DFT results

Ca1 Cd1 Ge1 (P4/nmm) / HSE06 hybrid DFT / mean atomic volume: 24.0 Å3/atom
As5 Ba1 Ca8 P1 (P1) / r2SCAN meta-GGA / bulk modulus B: 40 GPa
zincblende MgSe, under biaxial strain of -1.6% in the (001) plane / r2SCAN meta-GGA / mean atomic volume: 25.9 Å3/atom
Hf1 Ni5 (Cmmm) / SevenNet-0 (machine-learned potential) / mean atomic volume: 12.1 Å3/atom
Hg2 Mn3 S2 Te3 (R3m) / PET-OMat-S (machine-learned potential) (remark: not the ground state) / E_f: -0.16 eV per atom
Al2 Cu1 I1 Se3 (Cm), at 4 GPa / HSE12s+SOC / calculated bandgap: 2.52 eV
PdPt7Ge2 (Cm) / r2SCAN meta-GGA / ρ: 16.72 g/cm3 / ⟨dNN⟩: 2.501 Å / length of lattice vector a: 7.928 Å / lattice parameter b: 7.798 Å / c-axis length: 5.564 Å / interaxial angle β in the conventional cell: 111.0 °
B2 InLa / AM05 / mean atomic volume: 30.1 Å3/atom